DFT results

When an N atom (in a molecule with no bond to the surface; bonded to 2 C and Si; one of 2 alike) of intact adsorbed SiH(NMe2)3 on α-cristobalite SiO2(101) with 4.9 single silanols per nm² (coverage 0.61 per nm²) is calculated with PBEsol ΔSCF on r2SCAN+rVV10 geometries (remark: not checked against measurements), the N 1s core-level shift relative to N bonded to 2 C and Si in gas-phase SiH(NMe2)3 is -0.01 eV.